DFT results

Q: What does MS-B86bl give for substitutional Mn on the Ta site in HfNb6Ta (#38) (dopant: Mn, 16.7%)?
A: The density of states within about 0.4 eV of the Fermi energy is 1.334 states/eV per atom.

Task: estimate the DD-RSH-CAM result for substitutional Se on the I site in Br3Cu2HgI (#1) (substituted fraction x = 1/5).
Answer: net spin magnetic moment per cell 1 μB and maximum site-projected spin moment 0.832 μB

Q: What does GGA-PBEsol give for Pb substituting for Sn in Pd7Sn (Fm-3m) (1 in 4)?
A: The density of states within about 0.4 eV of the Fermi energy is 1.127 states/eV per atom.

Task: estimate the HSE12 result for a (0001)-cut slab of Li (roughly 15 angstroms thick).
Answer: computed band gap Eg 0.00 eV

Task: estimate the GGA-PBEsol result for the (100) RhV7 surface (#139) (film thickness 8.4 Å).
Answer: density of states within about 0.2 eV of the Fermi energy 1.097 states/eV per atom

Q: What does r2SCAN+D4 give for a neutral Ga vacancy (site 1 of 2) in Ga2Se6Zn3 (#146) (44 atoms per supercell) (remark: doubtful: the moment doesn't fit the electron count, so bands are partly filled on this k-mesh)?
A: The net spin magnetic moment per cell is 2.458 μB and the maximum site-projected spin moment is 0.345 μB.

Task: estimate the HSE result for C4LuMn4Sc (#22).
Answer: average volume per atom 10.7 Å3/atom

Q: What does HSE give for the (11-20) LuO2Rb surface (#194) (film thickness 6.8 Å)?
A: The IP is 3.78 eV.